With HSE06 on r2SCAN geometries, we obtain for a Ga atom (bonded to 4 O; 2.57 Å from the defect) at interstitial H (charge +1; as a hydroxyl; nearest metals Ga at 2.4 Å, Ga at 2.4 Å, Ga at 2.5 Å, Ga at 2.5 Å and Ga at 2.6 Å) in amorphous Ga₂O₃ (remark: such values missed their lab check; a learned potential made the glass) a quadrupole coupling C_Q of ⁷¹Ga of 13.7 MHz.